Calculated properties

With DFT-PBEsol, we obtain for ordered Ta0.75Nb0.25C in P4/mmm a DOS near EF (about ±0.2 eV) of 0.336 states/eV per atom.
Calculations on Al2SbBi in P4mm with DFT (LDA) yield a DOS near EF (about ±0.2 eV) of 0.198 states/eV per atom.
Calculations on CaIn2 in P63/mmc with DFT-r2SCAN yield a DOS near EF (about ±0.2 eV) of 0.127 states/eV per atom.
Calculations on PtPdNi2Si4 in Pm (+2.4% biaxial (001) strain at constant perpendicular cell length) with DFT-PBE yield a DOS near EF (about ±0.2 eV) of 0.279 states/eV per atom, an elastic strain energy of 16.87 meV atom⁻¹ and an average in-plane normal stress (+ tensile, − compressive) of 7.839 GPa.
With DFT-PBE, we obtain for BaPd2CSe in P4mm (-1% biaxial strain in the (100) plane) a DOS near EF (about ±0.2 eV) of 0.358 states/eV per atom.
With optB88-vdW, we obtain for Zr4Al2CN in P-3m1 (+1.2% biaxial strain in the (0001) plane) a DOS near EF (about ±0.2 eV) of 0.348 states/eV per atom.
With DFT (LDA), we obtain for LuIn3 in Pm-3m ((001) biaxial strain, ε = -3.6%) a DOS near EF (about ±0.2 eV) of 0.437 states/eV per atom.
Calculations on TiSe in P63/mmc with DFT-r2SCAN yield a DOS near EF (about ±0.2 eV) of 0.557 states/eV per atom and an average electron speed at the Fermi level of 2.757 10⁵ m/s.
With PBE+D3(BJ), we obtain for MoVS2Se2 in P-6m2 ((0001) biaxial strain, ε = +1.2%) a DOS near EF (about ±0.2 eV) of 0.214 states/eV per atom, a spin polarisation in the vicinity of the Fermi level of -16.46 %, a highest spin magnetic moment among all atomic sites of 0.839 Bohr magnetons, an elastic strain energy of 3.386 meV atom⁻¹ and an average in-plane normal stress (+ tensile, − compressive) of 2.554 GPa.
With DFT-PBE, we obtain for HfWZr2Si4 in Pm (uniaxially strained by -3% along [010]) a DOS near EF (about ±0.2 eV) of 0.444 states/eV per atom.
With DFT-PBE, we obtain for Ti2CSn MAX phase a DOS near EF (about ±0.2 eV) of 0.483 states/eV per atom.
With DFT-PBEsol, we obtain for Ti4ZnSnC2 in P-6m2 a DOS near EF (about ±0.2 eV) of 0.450 states/eV per atom.
Calculations on platinum ditelluride in P-3m1 with PBE+D3(BJ) yield a DOS near EF (about ±0.2 eV) of 0.422 states/eV per atom and an average electron speed at the Fermi level of 5.999 10⁵ m/s.
With DFT-r2SCAN, we obtain for rhodium monotelluride in Fm-3m a DOS near EF (about ±0.2 eV) of 0.822 states/eV per atom and a relative energy E_rel (reference: P63/mmc structure) of 231.8 meV atom⁻¹.
Calculations on BaZn2P2 in I4/mmm with DFT-PBEsol (remark: doubtful) yield a DOS near EF (about ±0.2 eV) of 0.047 states/eV per atom.
With DFT-PBE, we obtain for BaSrCoNiO5 in Pmmm (at 6 GPa) a DOS near EF (about ±0.2 eV) of 0.746 states/eV per atom, a spin polarisation in the vicinity of the Fermi level of -87.07 % and a highest spin magnetic moment among all atomic sites of 2.260 Bohr magnetons.